Simulation summary

aluminum nitride (AlN), Re_Al, neutral | DFT (PBEsol) | distance from Re to N (the 3 nearest N): 1.99 Å | stretching force constant between Re and N (the 3 nearest N): 17.7 eV/Å² | distance from Re to N (the 4th nearest N): 2.22 Å | stretching force constant between Re and N (the 4th nearest N): 5.7 eV/Å²